With r²SCAN, we obtain for PbBaZr2O6 [P4/mmm] a calculated band gap of 3.78 eV.
Calculations on tetragonal Ga₂PSb [P4̄m2] with PET-MAD-S 1.6 (machine-learned potential) (remark: without LO-TO splitting) yield a highest zone-center phonon frequency of 325 cm⁻¹.